DFT results

cadmium telluride (F-43m) (under uniaxial compression along [110], all other stress components relaxed) was studied in r²SCAN, where its distance between the Cd-Te neighbours that the load stretches most (at 0% compressive strain) equals 2.838 Å, its distance between the Cd-Te neighbours that the load stretches most (at 0.8% compressive strain) equals 2.834 Å, its distance between the Cd-Te neighbours that the load stretches most (at 2% compressive strain) equals 2.829 Å, its distance between the Cd-Te neighbours that the load stretches most (at 4% compressive strain) equals 2.821 Å, its distance between the Cd-Te neighbours that the load stretches most (at 6% compressive strain) equals 2.815 Å and its distance between the Cd-Te neighbours that the load stretches most (at 8% compressive strain) equals 2.811 Å.